{"formula": "Co5Ni2", "sg": "C2/m", "case": "(001) surface, 16.2 Å film", "xc": "HSE06", "remark": "doubtful: it includes the strain energy of another functional's geometry", "surface energy [J/m2]": 1.2}
{"formula": "MgHf2In3", "sg": "P4/mmm", "case": "(110) face, 4.4 Å film", "xc": "r2SCAN", "surface energy [J/m2]": 1.2}
{"formula": "Ta3In", "sg": "P4/mmm", "case": "(110) surface, 12.1 Å film", "xc": "PBEsol", "surface energy [J/m2]": 2.1}
{"formula": "Sc2Ni6Si", "sg": "C2/m", "case": "(100) face, 8.3 Å film", "xc": "BEEF-vdW", "remark": "doubtful: it includes the strain energy of another functional's geometry", "surface energy [J/m2]": 1.9}